Q: What does HSE06 on r2SCAN geometries give for a Zn atom (neighbours O at 1.92, 1.95, 2.11 and 2.34 Å; H at 1.78 Å; nearest metal In at 3.22 Å; 1.78 Å from the defect) at interstitial H (charge 0; as H on metal; nearest metals Zn at 1.8 Å, Ga at 2.5 Å, Ga at 2.9 Å, Ga at 3.0 Å and Ga at 3.1 Å) in a-InGaZnO (In:Ga:Zn = 1:2:1) (remark: a learned potential made the glass; this form is never the stable one in HSE06)?
A: The s-channel spin population in the atom's projector augmented-wave sphere is -0.001 electrons, the p spin population ρ_p inside the atom's PAW sphere is 0.020 electrons and the d-projected spin population within the atomic PAW sphere is 0.043 electrons.

Task: estimate the HSE06 on r2SCAN geometries result for an In atom (neighbours O at 2.15, 2.25, 2.26, 2.39 and 2.45 Å; nearest metal Ga at 3.10 Å; 1.84 Å from the defect) with the most spin in its sphere at an O vacancy (charge +1; the missing O was bonded to 3 In; nearest metals In at 1.8 Å, In at 2.3 Å, In at 2.4 Å, Ga at 2.9 Å and Ga at 3.5 Å) in a-InGaZnO4 obtained at a quenching rate of 3 K ps⁻¹ (remark: a learned potential made the glass; it may ionize in a larger cell; this form is never the stable one in HSE06).
Answer: s-channel spin population in the atom's projector augmented-wave sphere 0.164 electrons, p spin population ρ_p inside the atom's PAW sphere 0.051 electrons and d-projected spin population within the atomic PAW sphere 0.005 electrons

Q: What does HSE06 on r2SCAN geometries give for an In atom (neighbours O at 2.11, 2.18, 2.18, 2.22, 2.23 and 2.26 Å; nearest metal Ga at 3.06 Å; 4.13 Å from the defect) at interstitial H (charge 0; as H on metal; nearest metals Zn at 1.7 Å, Zn at 1.9 Å, Zn at 2.7 Å, In at 2.8 Å and Zn at 2.8 Å) in a-InGaZnO (In:Ga:Zn = 1:3:2) (remark: a learned potential made the glass; this form is never the stable one in HSE06)?
A: The s-channel spin population in the atom's projector augmented-wave sphere is -0.001 electrons, the p spin population ρ_p inside the atom's PAW sphere is 0.000 electrons and the d-projected spin population within the atomic PAW sphere is 0.001 electrons.

Q: What does DFT-r2SCAN give for a Zn atom (neighbours O at 1.82, 1.97 and 1.99 Å; nearest metal Zn at 2.78 Å; 2.02 Å from the defect) at an O vacancy (charge +1; the missing O was bonded to 1 Ga and 2 Zn; nearest metals Ga at 1.8 Å, Zn at 2.0 Å, Zn at 2.3 Å, Ga at 3.2 Å and Ga at 3.5 Å) in a-InGaZnO (In:Ga:Zn = 1:4:1) (remark: a learned potential made the glass; this form is never the stable one in HSE06)?
A: The s-channel spin population in the atom's projector augmented-wave sphere is 0.013 electrons, the p spin population ρ_p inside the atom's PAW sphere is 0.017 electrons and the d-projected spin population within the atomic PAW sphere is 0.014 electrons.

Q: What does LAK on r2SCAN geometries give for an O atom (neighbours Ga at 1.85 Å (which has 4 O), Zn at 1.98 Å (4 O), Zn at 2.05 Å (3 O), Zn at 2.13 Å (3 O); 3.21 Å from the defect) at an O vacancy (charge +1; the missing O was bonded to 1 Ga and 3 Zn; nearest metals Zn at 2.0 Å, Zn at 2.1 Å, Zn at 2.3 Å, Zn at 3.0 Å and Ga at 3.0 Å) in amorphous Ga-Zn oxide (Ga:Zn = 1:2) (remark: a learned potential made the glass; this form is never the stable one in HSE06)?
A: The s-channel spin population in the atom's projector augmented-wave sphere is 0.005 electrons and the p spin population ρ_p inside the atom's PAW sphere is 0.058 electrons.

Task: estimate the DFT-r2SCAN result for a Zn atom (neighbours O at 1.91, 1.93, 1.94 and 2.03 Å; nearest metal Zn at 2.91 Å; 4.03 Å from the defect) at interstitial H (charge 0; as H on metal; nearest metals Zn at 1.7 Å, Zn at 1.8 Å, Zn at 2.1 Å, Ga at 3.3 Å and Ga at 3.5 Å) in amorphous gallium zinc oxide with an atomic Ga:Zn ratio of 2:1 (remark: a learned potential made the glass; this form is never the stable one in HSE06).
Answer: s-channel spin population in the atom's projector augmented-wave sphere -0.002 electrons, p spin population ρ_p inside the atom's PAW sphere -0.002 electrons and d-projected spin population within the atomic PAW sphere 0.010 electrons

Task: estimate the DFT-r2SCAN result for a Zn atom (neighbours O at 1.83 and 1.85 Å; nearest metal Ga at 2.61 Å; 2.53 Å from the defect) at an O vacancy holding one H (charge 0; as H on metal; the missing O was bonded to 2 Ga and 1 Zn; nearest metals Ga at 1.8 Å, Zn at 2.0 Å, Ga at 2.4 Å, Zn at 2.5 Å and Zn at 3.1 Å) in a-InGaZnO (In:Ga:Zn = 1:3:6) (remark: a learned potential made the glass; it may ionize in a larger cell; this form is never the stable one in HSE06).
Answer: s-channel spin population in the atom's projector augmented-wave sphere 0.042 electrons, p spin population ρ_p inside the atom's PAW sphere 0.056 electrons and d-projected spin population within the atomic PAW sphere 0.038 electrons

Task: estimate the DFT-r2SCAN result for an O atom (neighbours Ga at 1.82 Å (which has 3 O), In at 2.13 Å (6 O), In at 2.13 Å (5 O); 2.86 Å from the defect) at an O vacancy (charge +1; the missing O was bonded to 2 In and 1 Ga; nearest metals Ga at 1.7 Å, In at 2.0 Å, In at 2.3 Å, Ga at 3.4 Å and Ga at 3.4 Å) in amorphous In-Ga oxide (In:Ga = 1:2) (remark: a learned potential made the glass; this form is never the stable one in HSE06).
Answer: s-channel spin population in the atom's projector augmented-wave sphere 0.006 electrons and p spin population ρ_p inside the atom's PAW sphere 0.057 electrons

Q: What does LAK on r2SCAN geometries give for an In atom (neighbours O at 2.06, 2.08 and 2.08 Å; nearest metal Zn at 3.07 Å; 1.89 Å from the defect) with the most spin in its sphere at an O vacancy holding one H (charge 0; as H on metal; the missing O was bonded to 2 In and 2 Zn; nearest metals In at 1.9 Å, In at 2.2 Å, Zn at 2.3 Å, Zn at 2.5 Å and In at 3.5 Å) in a-InGaZnO (In:Ga:Zn = 1:1:4) (remark: a learned potential made the glass; it may ionize in a larger cell; this form is never the stable one in HSE06)?
A: The s-channel spin population in the atom's projector augmented-wave sphere is 0.081 electrons, the p spin population ρ_p inside the atom's PAW sphere is 0.077 electrons and the d-projected spin population within the atomic PAW sphere is 0.008 electrons.

Q: What does LAK on r2SCAN geometries give for a Zn atom (neighbours O at 1.96, 1.97, 2.14, 2.14 and 2.15 Å; nearest metal Zn at 2.85 Å; 4.08 Å from the defect) at interstitial H (charge 0; as H on metal; nearest metals Zn at 1.7 Å, Zn at 1.7 Å, In at 3.0 Å, Ga at 3.3 Å and Zn at 3.7 Å) in a-InGaZnO (In:Ga:Zn = 5:1:6) (remark: a learned potential made the glass; the structure isn't a minimum in HSE06; this form is never the stable one in HSE06)?
A: The s-channel spin population in the atom's projector augmented-wave sphere is -0.003 electrons, the p spin population ρ_p inside the atom's PAW sphere is -0.001 electrons and the d-projected spin population within the atomic PAW sphere is 0.018 electrons.

Q: What does HSE06 on r2SCAN geometries give for an O atom (neighbours Zn at 1.95 Å (which has 4 O), In at 2.15 Å (6 O), In at 2.22 Å (4 O), In at 2.23 Å (6 O); 3.39 Å from the defect) at an O vacancy (charge +1; the missing O was bonded to 4 In; nearest metals In at 2.0 Å, In at 2.3 Å, In at 2.4 Å, In at 2.8 Å and Zn at 3.7 Å) in amorphous In-Zn oxide (In:Zn = 2:1) (remark: a learned potential made the glass; the structure isn't a minimum in HSE06; it may ionize in a larger cell; this form is never the stable one in HSE06)?
A: The s-channel spin population in the atom's projector augmented-wave sphere is 0.004 electrons and the p spin population ρ_p inside the atom's PAW sphere is 0.037 electrons.

Task: estimate the LAK on r2SCAN geometries result for a Zn atom (neighbours O at 1.88, 1.92 and 1.92 Å; nearest metal Zn at 3.05 Å; 2.42 Å from the defect) at an O vacancy (charge +1; the missing O was bonded to 1 In and 3 Zn; nearest metals In at 2.2 Å, Zn at 2.4 Å, Zn at 2.5 Å, Zn at 2.6 Å and Zn at 3.3 Å) in amorphous indium zinc oxide with an atomic In:Zn ratio of 1:2 (remark: a learned potential made the glass; the structure isn't a minimum in HSE06; it may ionize in a larger cell; this form is never the stable one in HSE06).
Answer: s-channel spin population in the atom's projector augmented-wave sphere 0.001 electrons, p spin population ρ_p inside the atom's PAW sphere 0.007 electrons and d-projected spin population within the atomic PAW sphere 0.011 electrons

Task: estimate the DFT-r2SCAN result for an O atom (neighbours Ga at 1.81 Å (which has 3 O), Ga at 1.89 Å (4 O), In at 2.12 Å (6 O); 3.2 Å from the defect) at an O vacancy (charge +1; the missing O was bonded to 3 Ga; nearest metals Ga at 1.8 Å, Ga at 2.2 Å, Ga at 2.4 Å, Ga at 3.4 Å and Ga at 3.5 Å) in amorphous indium gallium oxide with an atomic In:Ga ratio of 1:5 (remark: a learned potential made the glass; this form is never the stable one in HSE06).
Answer: s-channel spin population in the atom's projector augmented-wave sphere 0.006 electrons and p spin population ρ_p inside the atom's PAW sphere 0.076 electrons

Q: What does HSE06 on r2SCAN geometries give for an In atom (neighbours O at 2.09, 2.10, 2.13, 2.15 and 2.32 Å; nearest metal Zn at 2.90 Å; 4.39 Å from the defect) at interstitial H (charge 0; as H on metal; nearest metals Zn at 1.7 Å, Zn at 2.2 Å, Zn at 2.6 Å, In at 2.6 Å and Zn at 2.6 Å) in amorphous In-Zn oxide (In:Zn = 1:5) (remark: a learned potential made the glass; this form is never the stable one in HSE06)?
A: The s-channel spin population in the atom's projector augmented-wave sphere is 0.002 electrons, the p spin population ρ_p inside the atom's PAW sphere is 0.003 electrons and the d-projected spin population within the atomic PAW sphere is 0.001 electrons.

Q: What does HSE06 on r2SCAN geometries give for a Ga atom (neighbours O at 1.85, 1.92, 1.93, 1.98 and 2.02 Å; nearest metal Ga at 2.79 Å; 4.83 Å from the defect) at an O vacancy (charge +1; the missing O was bonded to 3 Ga and 1 Zn; nearest metals Ga at 1.6 Å, Ga at 1.9 Å, Zn at 2.6 Å, Ga at 2.8 Å and Ga at 3.6 Å) in amorphous gallium zinc oxide with an atomic Ga:Zn ratio of 5:1 (remark: a learned potential made the glass; this form is never the stable one in HSE06)?
A: The s-channel spin population in the atom's projector augmented-wave sphere is 0.001 electrons, the p spin population ρ_p inside the atom's PAW sphere is 0.001 electrons and the d-projected spin population within the atomic PAW sphere is 0.000 electrons.

Q: What does HSE06 on r2SCAN geometries give for a Ga atom (neighbours O at 1.84, 1.85, 1.87 and 1.87 Å; nearest metal Ga at 2.89 Å; 4.46 Å from the defect) at an O vacancy (charge +1; the missing O was bonded to 3 Ga; nearest metals Ga at 1.9 Å, Ga at 2.3 Å, Zn at 2.8 Å, Ga at 3.0 Å and Zn at 3.4 Å) in amorphous gallium zinc oxide with an atomic Ga:Zn ratio of 1:1 (remark: a learned potential made the glass; this form is never the stable one in HSE06)?
A: The s-channel spin population in the atom's projector augmented-wave sphere is 0.003 electrons, the p spin population ρ_p inside the atom's PAW sphere is 0.003 electrons and the d-projected spin population within the atomic PAW sphere is 0.000 electrons.

Task: estimate the HSE06 on r2SCAN geometries result for a Zn atom (neighbours O at 1.89, 1.95, 2.05 and 2.13 Å; nearest metal Ga at 2.75 Å; 2.56 Å from the defect) at interstitial H (charge 0; as H on metal; nearest metals Zn at 1.8 Å, Zn at 1.9 Å, Zn at 2.6 Å, Ga at 2.6 Å and Zn at 3.0 Å) in a-InGaZnO (In:Ga:Zn = 2:1:3) (remark: a learned potential made the glass; the structure isn't a minimum in HSE06; this form is never the stable one in HSE06).
Answer: s-channel spin population in the atom's projector augmented-wave sphere -0.002 electrons, p spin population ρ_p inside the atom's PAW sphere -0.002 electrons and d-projected spin population within the atomic PAW sphere 0.000 electrons

Q: What does LAK on r2SCAN geometries give for an In atom (neighbours O at 2.07, 2.13, 2.14, 2.18 and 2.21 Å; nearest metal In at 3.05 Å; 4.52 Å from the defect) at an O vacancy (charge +1; the missing O was bonded to 2 In and 2 Zn; nearest metals Zn at 2.0 Å, In at 2.1 Å, In at 2.3 Å, Zn at 2.4 Å and In at 3.2 Å) in a-InGaZnO (In:Ga:Zn = 1:1:2) (remark: a learned potential made the glass; this form is never the stable one in HSE06)?
A: The s-channel spin population in the atom's projector augmented-wave sphere is 0.003 electrons, the p spin population ρ_p inside the atom's PAW sphere is 0.001 electrons and the d-projected spin population within the atomic PAW sphere is 0.000 electrons.

Task: estimate the DFT-r2SCAN result for an O atom (neighbours Zn at 1.94 Å (which has 4 O), Zn at 1.97 Å (4 O), Zn at 2.00 Å (4 O), In at 2.21 Å (4 O); 2.72 Å from the defect) at an O vacancy (charge +1; the missing O was bonded to 2 In and 2 Zn; nearest metals In at 1.8 Å, Zn at 2.3 Å, In at 2.6 Å, Zn at 3.2 Å and Zn at 3.3 Å) in amorphous In-Zn oxide (In:Zn = 1:3) (remark: a learned potential made the glass; it may ionize in a larger cell; this form is never the stable one in HSE06).
Answer: s-channel spin population in the atom's projector augmented-wave sphere 0.007 electrons and p spin population ρ_p inside the atom's PAW sphere 0.056 electrons

Task: estimate the LAK on r2SCAN geometries result for a Ga atom (neighbours O at 1.81, 1.85, 1.90 and 1.93 Å; nearest metal Zn at 3.09 Å; 4.44 Å from the defect) at an O vacancy (charge +1; the missing O was bonded to 2 Ga and 1 Zn; nearest metals Ga at 1.6 Å, Zn at 2.2 Å, Ga at 2.7 Å, Zn at 2.9 Å and Ga at 3.4 Å) in a-InGaZnO (In:Ga:Zn = 2:1:2) (remark: a learned potential made the glass; this form is never the stable one in HSE06).
Answer: s-channel spin population in the atom's projector augmented-wave sphere 0.004 electrons, p spin population ρ_p inside the atom's PAW sphere 0.004 electrons and d-projected spin population within the atomic PAW sphere 0.002 electrons

Task: estimate the DFT-r2SCAN result for an In atom (neighbours O at 2.08, 2.12, 2.15, 2.20 and 2.23 Å; H at 2.22 Å; nearest metal Zn at 2.93 Å; 2.22 Å from the defect) at interstitial H (charge 0; as H on metal; nearest metals Zn at 1.7 Å, In at 2.2 Å, Zn at 2.3 Å, In at 2.6 Å and Zn at 2.9 Å) in amorphous indium zinc oxide with an atomic In:Zn ratio of 1:1 (remark: a learned potential made the glass; the structure isn't a minimum in HSE06; this form is never the stable one in HSE06).
Answer: s-channel spin population in the atom's projector augmented-wave sphere -0.006 electrons, p spin population ρ_p inside the atom's PAW sphere -0.001 electrons and d-projected spin population within the atomic PAW sphere 0.009 electrons

Task: estimate the LAK on r2SCAN geometries result for an In atom (neighbours O at 2.08, 2.16, 2.20, 2.28 and 2.31 Å; nearest metal Ga at 3.01 Å; 2.01 Å from the defect) at an O vacancy (charge +1; the missing O was bonded to 2 In and 2 Ga; nearest metals Ga at 1.9 Å, In at 2.0 Å, In at 2.6 Å, Ga at 2.7 Å and Zn at 3.0 Å) in a-InGaZnO (In:Ga:Zn = 2:3:1) (remark: a learned potential made the glass; this form is never the stable one in HSE06).
Answer: s-channel spin population in the atom's projector augmented-wave sphere 0.046 electrons, p spin population ρ_p inside the atom's PAW sphere 0.047 electrons and d-projected spin population within the atomic PAW sphere 0.009 electrons

Task: estimate the HSE06 on r2SCAN geometries result for a Ga atom (neighbours O at 1.81, 1.83 and 1.89 Å; nearest metal In at 2.97 Å; 1.86 Å from the defect) with the most spin in its sphere at an O vacancy (charge +1; the missing O was bonded to 3 In and 1 Ga; nearest metals Ga at 1.9 Å, In at 2.1 Å, In at 2.4 Å, In at 2.5 Å and In at 3.7 Å) in amorphous indium gallium oxide with an atomic In:Ga ratio of 3:1 (remark: a learned potential made the glass; this form is never the stable one in HSE06).
Answer: s-channel spin population in the atom's projector augmented-wave sphere 0.052 electrons, p spin population ρ_p inside the atom's PAW sphere 0.073 electrons and d-projected spin population within the atomic PAW sphere 0.014 electrons

Q: What does HSE06 on r2SCAN geometries give for an O atom (neighbours Zn at 1.89 Å (which has 3 O), Zn at 2.01 Å (4 O), In at 2.11 Å (5 O), In at 2.27 Å (6 O); 2.7 Å from the defect) at an O vacancy (charge +1; the missing O was bonded to 2 In and 2 Zn; nearest metals Zn at 2.2 Å, In at 2.2 Å, In at 2.3 Å, Zn at 2.5 Å and Zn at 3.5 Å) in a-InGaZnO (In:Ga:Zn = 2:1:1) (remark: a learned potential made the glass; it may ionize in a larger cell; this form is never the stable one in HSE06)?
A: The s-channel spin population in the atom's projector augmented-wave sphere is 0.007 electrons and the p spin population ρ_p inside the atom's PAW sphere is 0.031 electrons.

Q: What does HSE06 on r2SCAN geometries give for an O atom (neighbours Zn at 1.96 Å (which has 4 O), Zn at 2.10 Å (5 O), In at 2.12 Å (4 O), In at 2.22 Å (6 O); 3.19 Å from the defect) at an O vacancy (charge +1; the missing O was bonded to 3 In and 1 Zn; nearest metals In at 2.0 Å, In at 2.3 Å, Zn at 2.4 Å, In at 2.4 Å and Zn at 3.2 Å) in a-InGaZnO (In:Ga:Zn = 4:1:1) (remark: a learned potential made the glass; it may ionize in a larger cell; this form is never the stable one in HSE06)?
A: The s-channel spin population in the atom's projector augmented-wave sphere is 0.005 electrons and the p spin population ρ_p inside the atom's PAW sphere is 0.041 electrons.

Q: What does LAK on r2SCAN geometries give for a Ga atom (neighbours O at 1.82, 1.86, 1.86 and 1.87 Å; nearest metal Ga at 3.11 Å; 4.95 Å from the defect) at an O vacancy holding one H (charge 0; as H on metal; the missing O was bonded to 3 Ga; nearest metals Ga at 1.1 Å, Ga at 1.8 Å, Ga at 3.0 Å, Ga at 3.5 Å and Ga at 3.7 Å) in amorphous Ga2O3 (remark: a learned potential made the glass; this form is never the stable one in HSE06)?
A: The s-channel spin population in the atom's projector augmented-wave sphere is 0.001 electrons, the p spin population ρ_p inside the atom's PAW sphere is 0.001 electrons and the d-projected spin population within the atomic PAW sphere is 0.000 electrons.